the reactant complex of the gas-phase abstraction Cu(P(CH3)3)(acac) + NH2 → Cu(P(CH2)(CH3)2)(acac) + NH3, doublet; acac: acetylacetonate by r2SCAN-D4//ωB97X-D3(BJ) (remark: not checked against measurements) → ΔH(298 K) relative to separated reactants -117.1 kJ/mol
alpha-Al2O3 (space group R-3c), Mg on Al's site next to Y on Al's site, charge -1, atom: Y with 6 O at 2.04 to 2.31 Å, part of the defect by PBEsol ΔSCF on r2SCAN geometries (remark: such values missed their lab check, which had only other elements) → Y 3d XPS chemical shift vs. Y on the Al site (q = 0) -0.51 eV
TiO2 (rutile, P4₂/mnm, clean (110) surface), ligand transfer O* + SiF4 → O-SiF3* + F*, which hands F to a top Ti atom (originally bonded to 5 O), simulation cell with a 1.15 nm² cross-section parallel to the surface by r2SCAN+rVV10 (remark: sensitive to the slab's thickness) → zero-point correction to the activation barrier from the adsorbed state -0.01 eV, zero-point contribution to the energy of the transition state above the separated reactants 0.01 eV, zero-point energy change upon adsorption prior to reaction 0.03 eV, zero-point energy correction to the reaction energy, from separated reactants to product 0.03 eV
amorphous InGaO_x (In/Ga = 2/1), O atom (neighbours Ga at 1.89 Å (which has 4 O), Ga at 1.93 Å (4 O), In at 2.17 Å (5 O), In at 2.56 Å (5 O); 1.69 Å from the defect) at an O vacancy (charge +2; the missing O was bonded to 3 In and 1 Ga; nearest metals In at 2.1 Å, Ga at 2.1 Å, In at 2.4 Å, In at 2.7 Å and Ga at 3.1 Å), broadening = 1 eV, energy calibrated to expt. ZnO peak by r2SCAN with a full core hole (remark: not checked against measurements; a learned potential made the glass) → oxygen K-edge photoabsorption cross section at peak 1 of 3 1.54 Mb, σ_peak (O K-edge, 2nd of 3 peaks) 0.90 Mb, O K-edge XANES peak cross-section (peak 3 of 3) 0.53 Mb
N on O's site near the interface of amorphous HfO2 on amorphous InGaZn4O7, 2.7 Å into the amorphous InGaZn4O7 from interface 1 by TASK (remark: one site in one model; the glass itself may hold the carrier; includes a wider rearrangement of the stack; an unsure charge correction; its depth differs with its charge; the same calculation in HSE06 missed its lab check) → trap energy E_T − E_V for the +5/+4 transition, with respect to the a-InGaZn4O7 valence band 1.41 eV
polar orthorhombic (Pca21) HfO2 with Sr on 3.12% of the cation sites and compensating vacancies on 1.56% of the O sites, epitaxially strained to the (001) plane of the polar phase at +2% biaxial strain, in its own lowest-energy orientation, single Hf31SrO63 SQS by r2SCAN+rVV10 → mean q_B(Sr) 1.59 e, mean q_B(Hf) 2.73 e, mean q_B(O) -1.37 e
antipolar Pbca phase of ZrO2 with Sc substituted on 12.5% of the cation sites and 3.12% of the O sites vacant for charge compensation, epitaxially strained to the (111) plane of the polar phase at 0% biaxial strain, in its own lowest-energy orientation, single Zr28Sc4O62 SQS by r2SCAN+rVV10 → mean q_B(Sc) 2.12 e, mean q_B(Zr) 2.68 e, mean q_B(O) -1.35 e
amorphous InZnO_x (In/Zn = 1/2), O atom (of a hydroxyl; neighbours Zn at 2.02 Å (which has 4 O), In at 2.16 Å (5 O), In at 2.34 Å (6 O); H at 1.010 Å; 1.01 Å from the defect) at interstitial H (charge +1; as a hydroxyl; nearest metals Zn at 2.4 Å, Zn at 2.6 Å, Zn at 2.6 Å, In at 2.7 Å and In at 2.8 Å), broadening = 1 eV, energy calibrated to expt. ZnO peak by r2SCAN with half a core hole (remark: not checked against measurements; a learned potential made the glass) → oxygen K-edge photoabsorption cross section at peak 1 of 3 0.69 Mb, σ_peak (O K-edge, 2nd of 3 peaks) 0.78 Mb, O K-edge XANES peak cross-section (peak 3 of 3) 1.66 Mb